DFT results

When Va(Li) migration in LiF (singly negative) is calculated with RPA+ on HSE06's orbitals, the migration barrier for the shortest hop (2.82 Å) is 0.68 eV. When Co diffusing interstitially in GaN (doubly positive, unpaired electrons: 3) is calculated with r2SCAN (remark: this method missed its lab check), the E_mig (within the (0 0 1) plane) is 1.19 eV. We ran r2SCAN on Al migration by the vacancy mechanism in Au in Fm-3m (fcc, on Au's site, paired with a vacancy of Au) and found that its migration barrier for 3D diffusion is 0.32 eV, its energy at the top of the highest solute-atom jump is 0.32 eV, its Arrhenius activation energy for diffusion is 0.68 eV, its formation energy of a vacancy is 0.46 eV and its impurity-vacancy binding energy (positive for attraction) is 0.11 eV. When Au (Fm-3m) is measured, the activation energy of diffusion is 144 kJ/mol (for Al, dilute). We ran HSE06 on Pt diffusing interstitially in fluorite-type CaF2 in Fm-3m, no. 225 (doubly positive) and found that its migration barrier for 3D diffusion is 2.03 eV. We ran RPA+ on HSE06's orbitals on the Sr–vacancy pair moving on the Hf sublattice in polar orthorhombic HfO2 (net charge -6) (remark: this method missed its lab check) and found that its migration barrier along [0 0 1] is 2.98 eV. We ran HSE06 on Hf diffusing interstitially in β-Si3N4 (doubly positive, unpaired electrons: 2) (remark: this method missed its lab check) and found that its migration barrier along [0 0 1] is 0.68 eV. When He diffusing interstitially in hexagonal La2O3 in P-3m1, no. 164 (net charge 0) is calculated with r2SCAN (remark: The lowest form's or the saddle's largest moves, in the smaller cell and then in HSE06, add up to over 0.8 Å, so HSE06's value is less sure), the E_mig within the (0 0 1) plane is 1.17 eV and the migration barrier ΔEm in all three dimensions (upper limit) is 1.76 eV. When Cu diffusing interstitially in GaAs (singly positive) is calculated with RPA+ on HSE06's orbitals, the activation energy for 3D migration is 0.22 eV. When H diffusing interstitially in AlAs (singly positive) is calculated with RPA+ on r2SCAN's orbitals, the activation energy for 3D migration is 0.59 eV. When Sb diffusing interstitially in α-quartz GeO2 in P3121, no. 152 (triply positive) is calculated with HSE06, the migration barrier along [0 0 1] is 0.92 eV. When Cl diffusing interstitially in 3C-SiC (singly negative) is calculated with HSE06 (remark: At the lowest form or the saddle a carrier is only weakly bound, and spreads over much of the supercell; this method missed its lab check), the activation energy for 3D migration is 1.45 eV. When Cl migration by the interstitial mechanism in TiO2 in I41/amd (anatase, charge -1) is calculated with r2SCAN, the E_mig within the (0 0 1) plane is 0.61 eV and the migration barrier ΔEm in all three dimensions (upper limit) is 0.72 eV. We ran RPA+ on r2SCAN's orbitals on As migration by the interstitial mechanism in Ge (diamond-cubic, charge 0, unpaired electrons: 1) (remark: The program warned of lost_moment) and found that its activation energy for 3D migration is 0.10 eV. When Ar diffusing interstitially in hexagonal BN in P63/mmc, no. 194 (net charge 0) is calculated with r2SCAN, the E_mig within the (0 0 1) plane is 0.04 eV. When Mg migration by the interstitial mechanism in Sr2MgS3 in Pnma (charge: 2, path: the easiest) is calculated with HSE06 on a learned potential's paths, the migration barrier is 0.61 eV. We ran RPA+ on HSE06's orbitals on He diffusing interstitially in diamond-cubic C (net charge 0) and found that its activation energy for 3D migration is 2.28 eV. We ran RPA+ on HSE06's orbitals on the Ga–vacancy pair moving on the Zn sublattice in ZnTe (singly negative) (remark: this method missed its lab check) and found that its activation energy for 3D migration is 1.68 eV. We ran r2SCAN+rVV10 on a learned potential's paths on Ba migration by the vacancy mechanism in BaTe2 in I4/mcm (charge: 2, path: the easiest) and found that its migration barrier is 0.91 eV. When In diffusing interstitially in ZnO (triply positive) is calculated with RPA+ on r2SCAN's orbitals (remark: r2SCAN's barrier changed by +0.34 eV from the smaller supercell to the larger, so it may not be converged in the cell's size; this method missed its lab check), the E_mig (within the (0 0 1) plane) is 1.50 eV. When B diffusing interstitially in bixbyite Y2O3 (triply positive) is calculated with HSE06 (remark: this method missed its lab check), the activation energy for 3D migration is 2.29 eV. When In migration by the interstitial mechanism in CuAu-ordered InGaP2 in P-4m2 (charge: 3, path: the easiest) is calculated with r2SCAN on a learned potential's paths, the migration barrier is 0.86 eV. When Fe diffusing interstitially in θ-Al2O3 (triply positive, unpaired electrons: 5) is calculated with RPA+ on HSE06's orbitals (remark: this method missed its lab check), the migration barrier along [0 1 0] is 0.55 eV. We ran CCSD(T) embedded in RPA+ on Ni diffusing interstitially in zircon-type HfSiO4 (net charge 0) (remark: this method missed its lab check) and found that its migration barrier along [0 0 1] is 0.13 eV. When P diffusing interstitially in CdTe (singly positive) is calculated with RPA+ on HSE06's orbitals (remark: At the highest saddle the closed shell isn't the lowest electronic state; this method missed its lab check), the activation energy for 3D migration is 0.70 eV. We ran HSE06 on In diffusing interstitially in ZnSe (triply positive) and found that its migration barrier for 3D diffusion is 1.75 eV. We ran CCSD(T) embedded in RPA+ on Ni diffusing interstitially in zinc-blende BAs (net charge 0) (remark: The region's orbitals weren't clearly set apart from the rest in both structures, so the two regions may not be alike; It changes RPA+ by unusually much, and no larger region or basis confirmed that; this method missed its lab check) and found that its activation energy for 3D migration is 0.79 eV. When Br diffusing interstitially in bulk 2H-WS2 in P63/mmc, no. 194 (singly positive) is calculated with r2SCAN, the E_mig within the (0 0 1) plane is 0.29 eV. We ran r2SCAN on F migration by the interstitial mechanism in Ta in Im-3m (bcc) and found that its migration barrier for 3D diffusion is 0.49 eV. When Va(Sb) migration in rhombohedral Sb2Te3 in R-3m, no. 166 (ion charge: 3, path: the easiest) is calculated with r2SCAN+rVV10 on a learned potential's paths, the migration barrier is 1.25 eV. We ran RPA+ on HSE06's orbitals on the As–vacancy pair moving on the P sublattice in InP (singly positive) (remark: The program warned of gap_may_close; this method missed its lab check) and found that its activation energy for 3D migration is 2.42 eV. We ran r2SCAN+rVV10 on a learned potential's paths on Va(Mg) migration in tetragonal ordered MgTe0.2Se0.8 in I-4m2, no. 119 (ion charge: 2, path: the easiest) and found that its migration barrier is 0.42 eV. We ran HSE06 on a learned potential's paths on Gd migration by the vacancy mechanism in GdVO4 in I41/amd (charge: 3, path: the easiest) and found that its migration barrier is 2.37 eV.